First-principles data

r2SCAN+rVV10 run on delta3-MoN finished: formation energy = -0.59 eV/atom; vs experimental value: MoN (phase not stated): formation enthalpy -70 kJ/mol, or -0.363 eV/atom
DFT-HSE06 run on Ag2BrCl [R-3m] finished: calculated band gap = 2.13 eV
DFT-r2SCAN run on Zr3Nb2Ga3B [P6_3/mcm] finished: density = 7.32 g/cm³, energy above competing phases = 55 meV/atom, cohesive energy = 5.59 eV/atom, states at Fermi level = 0.74 per eV per atom
DFT-r2SCAN run on half-Heusler MnIrSb (remark: the magnetic order is undecided) finished: net magnetic moment = 1.15 μB/atom; vs experimental value: saturation moment per atom 1.27 μB (C1_b half-Heusler)
GW (G0W0 from r2SCAN) run on Li2ZnCl4 [I-42m], start: r²SCAN finished: calculated band gap = 8.21 eV
r2SCAN+rVV10 run on CdBrCl [I4/m] finished: formation energy = -1.21 eV/atom
DFT-r2SCAN run on MgRhAs [Pnma] finished: calculated band gap = 0.00 eV
DFT-r2SCAN run on CaGe [Pnma], (210) facet finished: barrier to splitting gaseous NH3 in r2SCAN = 0.18 eV, barrier to splitting adsorbed NH3 in r2SCAN = 1.07 eV, transition-state energy for splitting NH3 in r2SCAN = 0.18 eV, adsorption energy of whole NH3 in r2SCAN = -0.89 eV, energy of NH3's fragments side by side in r2SCAN = -0.76 eV